amorphous SiO2 on β-Ga2O3(-201), Ga atom (bonded to 4 O at 1.78 to 2.08 Å; 4.5 Å from the defect's centre; 1.2 Å into the β-Ga2O3 from the interface) at interstitial H (charge +1; 0.3 Å into the β-Ga2O3 from the interface) in a stack by HSE06 ΔSCF (remark: atoms' shifts narrowly missed their lab check; one small model of the interface; a lower structure may be missing) → core-level Ga 2p binding-energy shift (relative to the same atom without the defect) 0.45 eV
amorphous In-Ga mixed oxide with a molar In-to-Ga ratio of 1:5, Ga atom (with a share of the trapped electrons; neighbours O at 1.84, 1.86 and 1.92 Å; nearest metal Ga at 2.42 Å; 2.21 Å from the defect) at an O vacancy (charge 0; the missing O was bonded to 3 Ga; nearest metals Ga at 1.7 Å, Ga at 2.2 Å, Ga at 2.2 Å, Ga at 3.4 Å and Ga at 3.5 Å) by HSE06 ΔSCF on r2SCAN geometries (remark: not checked against measurements; a learned potential made the glass; includes a lasting rearrangement of the glass) → core-level Ga 2p binding-energy shift (relative to its element's mean in the defect-free film) -0.85 eV
amorphous In-Ga-Zn-O (In:Ga:Zn = 1:3:2), Ga atom (neighbours O at 1.81, 1.89, 1.89, 1.92 and 2.35 Å; nearest metal Zn at 2.76 Å), defect-free, quenched sample 6 by r2SCAN ΔSCF (remark: not checked against measurements; a learned potential made the glass) → core-level Ga 2p binding-energy shift (relative to its element's mean in the defect-free film) -0.32 eV
wurtzite gallium mononitride, As on the N site adjacent to Li on the Ga site, charge 0, atom: Ga with 3 N at 1.93 to 1.94 Å and 1 As at 2.34 Å, 2.3 Å from the defect by PBEsol ΔSCF on r2SCAN geometries (remark: such values missed their lab check, which had only other elements; HSE06 may give another structure) → core-level Ga 2p binding-energy shift (relative to the perfect crystal) -0.09 eV
amorphous In-Ga oxide (In:Ga = 1:1), Ga atom (neighbours O at 1.86, 1.92, 1.94, 2.04, 2.10 and 2.21 Å; nearest metal Ga at 2.75 Å), defect-free, quenched sample 6 by HSE06 ΔSCF on r2SCAN geometries (remark: not checked against measurements; a learned potential made the glass) → core-level Ga 2p binding-energy shift (relative to its element's mean in the defect-free film) -0.27 eV
Al0.25Ga0.75N(0001) with an overlayer of Al2O3, Ga atom (bonded to 3 N at 1.87 to 1.89 Å and 1 H at 1.91 Å; bonded to the added H; 3.5 Å into the Al0.25Ga0.75N from the interface at the N face (000-1) of Al0.25Ga0.75N) at interstitial H (charge +1; 5.4 Å into the Al0.25Ga0.75N from the interface at the N face (000-1) of Al0.25Ga0.75N) in a stack by PBEsol ΔSCF on HSE06 geometries (remark: atoms' shifts narrowly missed their lab check; one small model of the interface; the glass has partly ordered) → core-level Ga 2p binding-energy shift (relative to the mean line inside the Al0.25Ga0.75N without the defect) 1.29 eV, initial-state part of the Ga 2p shift (relative to the mean line inside the Al0.25Ga0.75N without the defect) 1.37 eV, final-state (screening) part of the Ga 2p shift (relative to the mean line inside the Al0.25Ga0.75N without the defect) -0.08 eV
amorphous Ga2O3 (a-Ga2O3), Ga atom (with a share of the trapped electrons; neighbours O at 1.82, 1.88 and 1.93 Å; nearest metal Ga at 2.43 Å; 1.99 Å from the defect) at an O vacancy holding one H (charge -1; as H on metal; the missing O was bonded to 3 Ga; nearest metals Ga at 1.9 Å, Ga at 1.9 Å, Ga at 2.0 Å, Ga at 2.6 Å and Ga at 3.2 Å) by LAK ΔSCF on r2SCAN geometries (remark: not checked against measurements; a learned potential made the glass; metals trap two of the electrons; without the cell's charged background, about 0.2 eV higher per unit of positive charge) → core-level Ga 2p binding-energy shift (relative to its element's mean in the defect-free film) -0.81 eV
amorphous In-Ga-Zn-O (In:Ga:Zn = 1:1:4), Ga atom (with a share of the trapped electrons; neighbours O at 1.91, 1.93 and 1.95 Å; nearest metal Zn at 2.52 Å; 2.56 Å from the defect) at interstitial H (charge -1; as a hydroxyl; nearest metals Zn at 2.4 Å, Ga at 2.6 Å, Zn at 2.6 Å, Ga at 2.7 Å and Zn at 2.8 Å) by LAK ΔSCF on r2SCAN geometries (remark: not checked against measurements; a learned potential made the glass; the structure isn't a minimum in HSE06; it may ionize in a larger cell; metals trap two of the electrons, and in HSE06 such forms are almost never as stable as charge +1; includes a lasting rearrangement of the glass; without the cell's charged background, about 0.2 eV higher per unit of positive charge) → core-level Ga 2p binding-energy shift (relative to its element's mean in the defect-free film) -0.77 eV